First-principles data

Calculations on the O vacancy neighboring a Ca-on-Ga substitution in β-gallia in C2/m (O site with 3 Ga neighbours at a mean 1.91 Å and Ga site with 6 O neighbours at a mean 2.00 Å, magnetic moment 1 μ_B at q = +2 and 0 μ_B at q = +1, metastable configuration at q = +2) with HSE06 yield a (2+/+) charge transition level above the VBM of 0.24 eV and a (2+/+) charge transition level below the CBM of 3.97 eV.
Calculations on the reaction Ru(dmbd)(CO)3(g) + 5 O3(g) → Ru(s) + 9 CO2(g) + 5 H2(g) (dmbd: 2,3-dimethylbutadiene) with ωB97M-V with measured sublimation enthalpies (remark: this method missed its lab check) yield a reaction enthalpy at 298 K of -40.99 eV.
Calculations on a Zn atom (bonded to 4 O at 1.97 to 2.14 Å) in Ga-Zn-O in the amorphous phase (Ga:Zn at. ratio 1:2) (quenched, defect-free, sample ID 6) with r2SCAN (remark: such values missed their lab check; a learned potential made the glass) yield a zinc-67 quadrupolar coupling C_Q of 23.6 MHz and an asymmetry parameter of the nuclear quadrupole interaction of 0.33.
Calculations on an N atom (in C6H18N3Zr; bonded to 2 C and Zr, and to Ti of the surface; one of 2 alike) of the adsorbed product of the step Zr(NMe2)4 → Zr(NMe2)3* + NMe2* on bare (100) face of TiN (coverage 0.86 × 10¹⁴ cm⁻²) with r2SCAN ΔSCF on r2SCAN+rVV10 geometries (remark: not checked against measurements; the program warned about the relaxation's electronic state; the product may have lower forms) yield an initial-state part of the N 1s shift (relative to N bonded to 2 C and Zr in gaseous Zr(NMe2)4, after adding the adsorbate-free surface's work function) of 0.93 eV.
With r2SCAN, we obtain for Si on In's site next to a vacancy of O in bixbyite In2O3 in Ia-3 (charge +3, C1 symmetry, local vibrational mode: the 2nd highest of 4) (remark: its lab check passed, but had no case like this) an isotopic shift Δν in the harmonic approximation (³⁰Si relative to ²⁸Si at the Si atom of the defect) of -8.4 cm⁻¹.
Calculations on a Gd-on-Ge substitution in rutile germanium oxide in P4₂/mnm with r2SCAN with HSE06 band edges + a polaron self-interaction correction (remark: this method missed its lab check on levels) yield a ZPL position for electron capture by a center of charge 0 of 2.91 eV, a lattice relaxation energy for electron capture by the 0 charge state of 1.10 eV, a mean energy of the phonons coupled to electron capture by a center of charge 0 of 63 meV, a lower-bound estimate of the Huang–Rhys parameter S for electron trapping in charge state 0 of 17.6, a classical electron capture barrier for charge state 0 of 0.74 eV and an emission bandwidth at 300 K for electron capture by a center of charge 0 of 0.68 eV.
With r2SCAN, we obtain for an interstitial Ag atom in wurtzite indium(III) nitride a Bader charge of the Ag atom in charge state +1 of 0.31 e.
With r2SCAN on HSE06 geometries, we obtain for a Zr-on-La substitution in A-lanthanum(III) oxide (charge 0, spin 1/2, about Cs symmetry, nucleus: O with 1 Zr at 2.17 Å and 3 La at 2.47 to 2.59 Å, 2.17 Å from the atom with the most spin) (remark: this charge is never the stable one; in a test radical the isotropic part was over 25% off the all-electron value) an isotropic hyperfine interaction with the oxygen-17 nucleus of -12.0 MHz and an anisotropic part b of the ¹⁷O hyperfine interaction (A∥ = a_iso + 2b) of -1.52 MHz.